First-principles data

We ran rev-vdW-DF2//r²SCAN+rVV10 on TaCl₅ adsorbed on a bare amorphous InGaZnO₄ slab (molecular adsorption, coverage 0.86 nm⁻²) (remark: not checked against measurements; partly dissociated, with a bond stretched by over 18%; one small patch, and a learned potential made the glass; a bond of the surface opens) and found that its adsorption energy (negative if bound) is -3.12 eV. When a pair of neutral Sn and W atoms in vacuum (lowest-energy electronic solution found) is calculated with scalar-relativistic r²SCAN, the energy of the highest occupied orbital at an internuclear distance of 1.5 Å is -4.43 eV, the energy of the highest occupied orbital at an internuclear distance of 1.6 Å is -4.17 eV, the energy of the highest occupied orbital at an internuclear distance of 1.8 Å is -4.83 eV, the energy of the highest occupied orbital at an internuclear distance of 2 Å is -4.63 eV, the energy of the highest occupied orbital at an internuclear distance of 2.2 Å is -4.55 eV and the energy of the highest occupied orbital at an internuclear distance of 2.4 Å is -4.48 eV.